compound, case, functional, remark, k_L (T = 200 K) [W/m-K], k_L (T = 400 K) [W/m-K], k_L (T = 600 K) [W/m-K]
ZnO (zinc monoxide), "interstitial Ni atom (Ni_i), charge +2, 2 unpaired electrons, no free-carrier scattering, 1e20 defects/cm³, averaged over directions", HSE06 (partly with r2SCAN force constants) + T-matrix and Boltzmann transport, the same calculation in r2SCAN missed its lab check on dopants that give free carriers; the defect's scattering is probably a little low; leaves out scattering by the defect's spin or reorientation, 49.7, 25.3, 16.9
AlN (aluminium nitride), "Pd atom occupying an Al lattice site (PdAl), charge -3, no free-carrier scattering, 1e20 defects/cm³, averaged over directions", r2SCAN + T-matrix and Boltzmann transport, this method missed its lab check on dopants that give free carriers; the defect's scattering is probably a little low, 115, 78.5, 61.4
monoclinic gallia, "vanadium atom occupying a Ga lattice site, octahedral Ga site, charge +2, no free-carrier scattering, 1e20 defects/cm³, averaged over directions", r2SCAN + T-matrix and Boltzmann transport, this method missed its lab check on dopants that give free carriers; the defect's scattering is probably a little low; the change in the bonds probably reaches beyond the atoms calculated, 22.9, 11.4, 7.75
3C-carborundum, "W atom occupying a Si lattice site (WSi), charge +1, 1 unpaired electron, no free-carrier scattering, 1e20 defects/cm³", HSE06 (partly with r2SCAN force constants) + T-matrix and Boltzmann transport, "the same calculation in r2SCAN missed its lab check on dopants that give free carriers; the defect's scattering is probably a little low; leaves out scattering by the defect's spin or reorientation; from a small supercell, whose images affect the defect strongly; the force constants are rough", 185, 134, 104